Calculated properties

compound  symmetry  functional  remark  formation energy [eV per atom]
Co2GeSi  P21  GGA-PBEsol  -  -0.50
monoclinic AgPd2FeO4  C2/m, no. 12  GGA-PBEsol  doubtful  -0.59